cubic NiAl(110)/hexagonal WS2(0001) stack by r²SCAN+rVV10 (remark: this method failed a lab check: work of separation) -> work per unit area to separate the interface into two free surfaces 0.27 J/m2
P6/mmm SrAg5(0001) on Fm-3m Ag(111) by r²SCAN+rVV10 -> work per unit area to separate the interface into two free surfaces 2.08 J/m2, shortest nearest-neighbor distance across the interface 2.83 Å, work function difference (film minus the substrate) -0.32 eV